First-principles data

Within r2SCAN+rVV10, a surface Al atom (bonded to 3 O, and to N of the adsorbate; 0.6 Å above the adsorbate-free surface's top heavy atom) beside the adsorbed product of the step NH3 → NH2* + H* (NH3 dissociates at a bond to H) on clean α-Al₂O₃(0001) (adsorbate coverage of 0.73 per nm²) (remark: the product may have lower forms) is found to have a shortest bond length Al-O of 1.73 Å, a longest bond length Al-O of 1.91 Å and a bond length Al-N (to the adsorbate) of 1.79 Å.